{"formula": "ordered Ga₀.₂In₀.₈As₀.₂P₀.₈", "sg": "R3m", "xc": "PET-OMat-S (machine-learned potential)", "B_0 [GPa]": 59}
{"formula": "Cd2 Hg3 S6 Zn1", "sg": "Cm", "xc": "Stillinger-Weber (force field)", "B_0 [GPa]": 66}
{"formula": "ordered ZnGeAs₀.₅PSb₀.₅", "sg": "P1", "xc": "PET-MAD-S 1.6 (machine-learned potential)", "B_0 [GPa]": 66}
{"formula": "A15 Mo₃Ge", "sg": "Pm-3n", "xc": "DFT-PBEsol", "B_0 [GPa]": 258}
{"formula": "GdTlS2", "sg": "R-3m", "xc": "DFT-PBEsol", "B_0 [GPa]": 50}
{"formula": "Ba3 Ge1 Te4", "sg": "P4/mmm", "xc": "MACE-MPA-0 (machine-learned potential)", "B_0 [GPa]": 32}
{"formula": "ordered FeSi₀.₅Ge₀.₅", "sg": "P2₁", "xc": "PET-OMat-S (machine-learned potential)", "B_0 [GPa]": 176}
{"formula": "CuCd2GaTe4", "sg": "I-42m", "xc": "DFT-HSE06", "B_0 [GPa]": 43}
{"formula": "K1 Lu1 S2", "sg": "R-3m", "xc": "DFT-r2SCAN", "B_0 [GPa]": 50}
{"formula": "Ag2InGaS4", "sg": "P-3m1", "xc": "SevenNet-0 (machine-learned potential)", "B_0 [GPa]": 59}
{"formula": "Al4 Ga2 P1 Sb5", "sg": "P3m1", "xc": "PET-OMat-S (machine-learned potential)", "B_0 [GPa]": 50}
{"formula": "Ba1 Cl1 Pb1", "sg": "R-3m", "xc": "rev-vdW-DF2", "B_0 [GPa]": 32}